With DFT-r2SCAN, we obtain for an Al_B center (site 2 of 2) in β-FeB4O7 (1-in-16 replacement) a unit cell dimension a of 11.01 angstrom, a lattice constant b of 6.573 angstrom, a unit-cell parameter c of 5.216 angstrom, an avg. dopant–NN distance (4 neighbors) of 1.710 angstrom and a relative change in mean atomic volume of 2.522 %. Calculations on Ca2MnPd3As4 (P-4m2) with DFT-r2SCAN yield a unit cell dimension a of 4.243 angstrom and a unit-cell parameter c of 10.65 angstrom. Calculations on the (11-20) surface of CdAl4Sb4S (No. 160) (6.5 Å thick film) with DFT-HSE06 yield a nearest-neighbor distance averaged over all atoms of 2.560 angstrom, a vertical distance between the film's topmost and bottommost nuclei of 4.905 angstrom and a min. internuclear distance of 2.197 angstrom. Calculations on the (110) surface of LaYAg2 (Fm-3m) (7.8 Å film) with DFT-r2SCAN yield a nearest-neighbor distance averaged over all atoms of 3.105 angstrom, a vertical distance between the film's topmost and bottommost nuclei of 5.489 angstrom and a min. internuclear distance of 3.030 angstrom. Calculations on a V_Ni^0 center (site 2 of 2) in G-phase Ti6Ni7Al16 (simulation box of 29 atoms) with DFT-HSE06 yield a density of states within about 0.4 eV of the Fermi energy of 0.296 states/eV per atom. Calculations on an Ag_Sn center in ordered chalcopyrite ZnSnP2 (1-in-8 replacement) with DFT-PBEsol (remark: doubtful) yield a substitution energy E_sub of 2.11 eV. With DFT-HSE06, we obtain for a Cs_K center in a sheet of KOsOCl4 (1-in-4 replacement) (remark: doubtful) a net spin magnetisation per cell of 4 μ_B. Calculations on the (001) surface of Ta5NbW6 (No. 71) (6.8 Å thick film) with DFT (LDA) (remark: doubtful: it includes the strain energy of another functional's geometry) yield an E_surf of 3.60 J/m2. With DFT-r2SCAN, we obtain for TiNiP (No. 62) a mean atomic volume of 12.3 Å3/atom. Calculations on Hf3Zr3CN5 (No. 25) with DFT-r2SCAN yield a unit cell dimension a of 3.239 angstrom, a lattice constant b of 4.564 angstrom and a unit-cell parameter c of 9.732 angstrom. Calculations on Li2TlAsS4 (No. 121) with DFT-HSE06 yield a calculated bandgap of 2.38 eV. Calculations on a V_Zr^0 center (site 1 of 2) in Zr4InC2Se (No. 187) (simulation box of 32 atoms) with r2SCAN+SOC yield a density of states within about 0.4 eV of the Fermi energy of 0.302 states/eV per atom. Calculations on the (010) surface of CoCu2Al4 (No. 8) (4.1 Å thick film) with DFT-HSE06 (remark: doubtful: it includes the strain energy of another functional's geometry) yield an E_surf of 1.31 J/m2. With rMS-RPBEl, we obtain for the (100) surface of TaNb2Mo5 (No. 139) (9.0 Å thick film) an electron work function of 4.31 eV. With DFT-r2SCAN, we obtain for Hf2Pt2GaBi (No. 122) an E_f of -0.92 eV per atom. Calculations on TaRh4 (No. 139) with HISS yield a calculated bandgap of 0.00 eV. Calculations on a Zn_i^0 center in Sr3Zn8Ga3 (No. 2) (simulation box of 28 atoms) with DFT-r2SCAN yield a largest host-atom relaxation distance of 2.208 angstrom. Calculations on Ru3Co4Cu (Cm) with DFT-PBEsol yield a mean atomic volume of 11.7 Å3/atom. With SG4, we obtain for Nb3TiC2Ge2 (No. 156) a density of states within about 0.4 eV of the Fermi energy of 0.469 states/eV per atom. With r2SCAN+SOC, we obtain for a V_Sn^0 center (site 1 of 6) in Sn3Ge2 (No. 8) (simulation box of 30 atoms) a density of states within about 0.4 eV of the Fermi energy of 0.237 states/eV per atom. Calculations on Mg4TeS3O16 (P-43m) with DFT-HSE06 yield a median photon energy of the optical transitions of 14.16 eV. Calculations on BaTiNiAs2 (No. 119) with PET-OMat-S (machine-learned potential) yield an elastic tensor component C44 of 33.10 GPa, a Poisson's ratio from the Hill-averaged bulk and shear moduli of 0.288, a longitudinal wave velocity of the polycrystalline aggregate of 4.116 km/s, a transverse wave speed cT in a polycrystalline solid of 2.245 km/s and a Debye temperature (elastic) of 265.7 K. With LAK, we obtain for a Mg_Sb^0 center in Mg2Pd3Sb (No. 164) (simulation box of 36 atoms) a density of states within about 0.4 eV of the Fermi energy of 0.330 states/eV per atom. With rev-vdW-DF2, we obtain for a Si_Sb center in Ba2Mg4Sn3Sb (No. 115) (1-in-4 replacement) (remark: doubtful) a density of states within about 0.4 eV of the Fermi energy of 0.249 states/eV per atom.